Simulation summary

Bi$_{5}$K$_{11}$O$_{12}$ (No. 1); r2SCAN+rVV10; density ρ 4.72 g cm⁻³; energy above the convex hull of competing phases 46 meV/atom; cohesive energy 3.51 eV per atom
Pb4Hf3TiO12 (Pc); r²SCAN; density ρ 9.58 g cm⁻³; cohesive energy 6.16 eV per atom